formula & space group & functional & result \\
\hline
C1 Sc1 Sn1 Ti1 & P3̄m1 & DFT-r2SCAN & unscreened Drude plasma frequency ħω_p 3.68 eV; lowest unscreened intraband plasma energy over electric-field directions 1.83 eV; lowest plasmon frequency 14.87 eV; solar absorptance αs (opaque) 47 %; T_vis of a 10 nm film 26 %; width of the hyperbolic frequency range 0.00 eV \\
C1 Hf1 Sn1 Ti1 & P6̄m2 & DFT-r2SCAN & unscreened Drude plasma frequency ħω_p 4.82 eV; lowest unscreened intraband plasma energy over electric-field directions 3.31 eV; lowest plasmon frequency 16.77 eV; solar absorptance αs (opaque) 47 %; T_vis of a 10 nm film 26 %; width of the hyperbolic frequency range 0.00 eV \\
Al2 C1 Rh1 Ta3 & Fd3̄m & DFT-r2SCAN & unscreened Drude plasma frequency ħω_p 2.58 eV; lowest plasmon frequency 20.17 eV; solar absorptance αs (opaque) 44 %; T_vis of a 10 nm film 23 %; ⟨ε2^inter⟩ (800–2500 nm) 42 \\
N3 O1 Sn4 Ti8 & P3̄m1 & DFT-r2SCAN & unscreened Drude plasma frequency ħω_p 4.68 eV; lowest unscreened intraband plasma energy over electric-field directions 2.65 eV; lowest plasmon frequency 15.50 eV; −Re(ε)/Im(ε) at a wavelength of 633 nm 0.03; solar absorptance αs (opaque) 40 %; T_vis of a 10 nm film 24 % \\
Sn1 Zn12 & I4/mmm & DFT-r2SCAN & unscreened Drude plasma frequency ħω_p 7.02 eV; lowest unscreened intraband plasma energy over electric-field directions 6.80 eV; lowest plasmon frequency 12.43 eV; −Re(ε)/Im(ε) at a wavelength of 633 nm 1.6; solar absorptance αs (opaque) 13 %; T_vis of a 10 nm film 10 % \\
Al1 Ba1 Pd1 Sr1 & R3m & r2SCAN+rVV10 & unscreened Drude plasma frequency ħω_p 3.04 eV; lowest unscreened intraband plasma energy over electric-field directions 2.11 eV; lowest plasmon frequency 5.64 eV; −Re(ε)/Im(ε) at a wavelength of 633 nm 1.1; solar absorptance αs (opaque) 37 %; T_vis of a 10 nm film 53 % \\
Ag4 Al3 Zn1 & I4/mmm & DFT-r2SCAN & unscreened Drude plasma frequency ħω_p 7.81 eV; lowest plasmon frequency 11.45 eV; −Re(ε)/Im(ε) at a wavelength of 633 nm 1.3; solar absorptance αs (opaque) 21 %; T_vis of a 10 nm film 23 %; width of the hyperbolic frequency range 0.00 eV \\
Al2 C1 Mo3 & P4₁32 & DFT-r2SCAN & unscreened Drude plasma frequency ħω_p 2.18 eV; −Re(ε)/Im(ε) at a wavelength of 633 nm 0.20; solar absorptance αs (opaque) 40 %; T_vis of a 10 nm film 25 %; ⟨ε2^inter⟩ (800–2500 nm) 55 \\